Simulation summary

crystal & space group & case & theory & remark & log10 diffusivity (m²/s, T = 100 °C) & log10 diffusivity (m²/s, T = 400 °C) & log10 diffusivity (m²/s, T = 800 °C) & activation energy for diffusion from the Arrhenius slope at 400 °C [eV] & common logarithm of the diffusion frequency factor D₀ in m²/s at 400 °C \\
\hline
molybdenum mononitride & Pnma & migration of the B interstitial, resting configuration: B substituting for N, displaced N atom pushed off its site, minimum-diffusivity direction [100] & RPBE + harmonic transition-state theory on rescaled r²SCAN geometries and vibrations & not checked against measurements; most of the impurity would be trapped at vacancies, so a measured diffusivity would be lower & -38.3 & -24.2 & -17.7 & 2.35 & -6.6 \\